Ba2AuIn3 [Cm] by r²SCAN → shear modulus 17.1 GPa, Young's modulus 44.4 GPa, Poisson ratio 0.30, density 7.26 g/cm³, hydrostatic bulk modulus 35.9 GPa, universal anisotropy index 0.78